DFT results

With r2SCAN meta-GGA, we obtain for an isolated C solute atom in TaTi7N8 (Fm-3m, No. 225) a solution energy of C on the N site of -0.88 eV, a solution energy of C on the N site at saturation of 0.10 eV and a volume change per C atom substituting for N of 1.3 Å³.
With r2SCAN meta-GGA, we obtain for an isolated C solute atom in Ti3ZrN4 (Cmmm, No. 65) a solution energy of C on the N site of -1.31 eV, a solution energy of C on the N site at saturation of -0.04 eV and a volume change per C atom substituting for N of 1.4 Å³.
With r2SCAN meta-GGA, we obtain for a dilute C solute in HfTaN2 (Pbcm) a solution energy of C on the N site of -0.99 eV, a solution energy of C on the N site at saturation of 0.01 eV and a volume change per C atom substituting for N of 1.3 Å³.
Calculations on a dilute C solute in MgTi5N6 (C2/m) with r2SCAN meta-GGA yield a solution energy of C on the N site of -0.50 eV, a solution energy of C on the N site at saturation of 0.27 eV and a volume change per C atom substituting for N of 1.6 Å³.
Calculations on an isolated C solute atom in Ti3ZnN2 (P6_3/mmc, No. 194) with r2SCAN meta-GGA yield a solution energy of C on the N site of -1.81 eV, a solution energy of C on the N site at saturation of -0.12 eV and a volume change per C atom substituting for N of 0.9 Å³.
Calculations on an isolated C solute atom in Hf4ZnN3 (P6_3/mmc, No. 194) with r2SCAN meta-GGA yield a solution energy of C on the N site of -2.18 eV, a solution energy of C on the N site at saturation of -0.12 eV and a volume change per C atom substituting for N of 1.8 Å³.
Calculations on a dilute C solute in WC-type NbN (P-6m2) with r2SCAN meta-GGA yield a solution energy of C on the N site of -0.27 eV, a solution energy of C on the N site at saturation of 0.52 eV and a volume change per C atom substituting for N of 0.9 Å³.